HSE06 with spin-orbit coupling run on PbIn2S4 (Pnma) finished: excess of the least direct gap over the band gap by HSE06 with spin-orbit coupling = 0.36 eV, narrowing of HSE06's band gap by spin-orbit coupling = 0.15 eV
HSE06 with spin-orbit coupling run on monoclinic thallium gold telluride TlAuTe3 (C2/c) finished: excess of the least direct gap over the band gap by HSE06 with spin-orbit coupling = 0.32 eV, narrowing of HSE06's band gap by spin-orbit coupling = 0.14 eV
HSE06 with spin-orbit coupling run on brannerite Ti2CeO6 finished: excess of the least direct gap over the band gap by HSE06 with spin-orbit coupling = 0.10 eV, narrowing of HSE06's band gap by spin-orbit coupling = 0.12 eV
HSE06 with spin-orbit coupling run on tetragonal intermetallic Ba3Sn2 (P43212) finished: excess of the least direct gap over the band gap by HSE06 with spin-orbit coupling = 0.15 eV, narrowing of HSE06's band gap by spin-orbit coupling = 0.05 eV
HSE06 with spin-orbit coupling run on layered α-lithium aluminium oxide finished: excess of the least direct gap over the band gap by HSE06 with spin-orbit coupling = 0.10 eV, narrowing of HSE06's band gap by spin-orbit coupling = 0.00 eV
HSE06 with spin-orbit coupling run on antifluorite Li2Se (Fm-3m) finished: excess of the least direct gap over the band gap by HSE06 with spin-orbit coupling = 0.56 eV, narrowing of HSE06's band gap by spin-orbit coupling = 0.14 eV
HSE06 with spin-orbit coupling run on orthorhombic Cd2GeAs4 (Pnma) finished: excess of the least direct gap over the band gap by HSE06 with spin-orbit coupling = 0.23 eV, narrowing of HSE06's band gap by spin-orbit coupling = 0.00 eV
HSE06 with spin-orbit coupling run on trigonal calcium cadmium antimonide CaCd2Sb2 (P-3m1) finished: excess of the least direct gap over the band gap by HSE06 with spin-orbit coupling = 0.08 eV, narrowing of HSE06's band gap by spin-orbit coupling = 0.25 eV
HSE06 with spin-orbit coupling run on paraguanajuatite (dibismuth triselenide) finished: excess of the least direct gap over the band gap by HSE06 with spin-orbit coupling = 0.00 eV, narrowing of HSE06's band gap by spin-orbit coupling = 0.73 eV
HSE06 with spin-orbit coupling run on anti-PbCl2-type dicesium selenide finished: excess of the least direct gap over the band gap by HSE06 with spin-orbit coupling = 0.00 eV, narrowing of HSE06's band gap by spin-orbit coupling = 0.05 eV
HSE06 with spin-orbit coupling run on tetragonal ordered Mg0.5Hg0.5SiAs2 (I-4) finished: excess of the least direct gap over the band gap by HSE06 with spin-orbit coupling = 0.00 eV, narrowing of HSE06's band gap by spin-orbit coupling = 0.07 eV
HSE06 with spin-orbit coupling run on BaZnO2 (P3121) finished: excess of the least direct gap over the band gap by HSE06 with spin-orbit coupling = 0.02 eV, narrowing of HSE06's band gap by spin-orbit coupling = 0.01 eV
HSE06 with spin-orbit coupling run on monoclinic CsSbO2 (C2/c) finished: excess of the least direct gap over the band gap by HSE06 with spin-orbit coupling = 0.02 eV, narrowing of HSE06's band gap by spin-orbit coupling = 0.00 eV
HSE06 with spin-orbit coupling run on cubic cadmium thioindate (CdIn2S4) (Fd-3m) finished: excess of the least direct gap over the band gap by HSE06 with spin-orbit coupling = 0.12 eV, narrowing of HSE06's band gap by spin-orbit coupling = 0.00 eV
HSE06 with spin-orbit coupling run on MgHg2Cd2Se5 (I-4m2) finished: excess of the least direct gap over the band gap by HSE06 with spin-orbit coupling = 0.00 eV, narrowing of HSE06's band gap by spin-orbit coupling = 0.12 eV
HSE06 with spin-orbit coupling run on rock-salt lead monoselenide (Fm-3m) finished: excess of the least direct gap over the band gap by HSE06 with spin-orbit coupling = 0.00 eV, narrowing of HSE06's band gap by spin-orbit coupling = 0.57 eV
HSE06 with spin-orbit coupling run on tetragonal bismuth aluminum sulfide BiAl2S4 (P4/nnc) finished: excess of the least direct gap over the band gap by HSE06 with spin-orbit coupling = 0.07 eV, narrowing of HSE06's band gap by spin-orbit coupling = 0.97 eV
HSE06 with spin-orbit coupling run on monoclinic silver hafnium telluride Ag2HfTe3 (C2/m) finished: excess of the least direct gap over the band gap by HSE06 with spin-orbit coupling = 0.21 eV, narrowing of HSE06's band gap by spin-orbit coupling = 0.16 eV
HSE06 with spin-orbit coupling run on InSbSe (Pm) finished: excess of the least direct gap over the band gap by HSE06 with spin-orbit coupling = 0.31 eV, narrowing of HSE06's band gap by spin-orbit coupling = 0.07 eV
HSE06 with spin-orbit coupling run on monoclinic ordered CdSiAs0.5P1.5 (C2) finished: excess of the least direct gap over the band gap by HSE06 with spin-orbit coupling = 0.00 eV, narrowing of HSE06's band gap by spin-orbit coupling = 0.01 eV
HSE06 with spin-orbit coupling run on orthorhombic bismuth gallium oxide BiGaO4 (Cmmm) finished: excess of the least direct gap over the band gap by HSE06 with spin-orbit coupling = 0.00 eV, narrowing of HSE06's band gap by spin-orbit coupling = -0.05 eV
HSE06 with spin-orbit coupling run on orthorhombic ordered Hg0.25Zn0.75Te (Pmn21) finished: excess of the least direct gap over the band gap by HSE06 with spin-orbit coupling = 0.00 eV, narrowing of HSE06's band gap by spin-orbit coupling = 0.29 eV
HSE06 with spin-orbit coupling run on tetragonal silver zinc aluminum selenide AgZn2AlSe4 (I-42m) finished: excess of the least direct gap over the band gap by HSE06 with spin-orbit coupling = 0.00 eV, narrowing of HSE06's band gap by spin-orbit coupling = 0.09 eV
HSE06 with spin-orbit coupling run on tetragonal Ca2Ge7O16 (P-4b2) finished: excess of the least direct gap over the band gap by HSE06 with spin-orbit coupling = 0.03 eV, narrowing of HSE06's band gap by spin-orbit coupling = 0.00 eV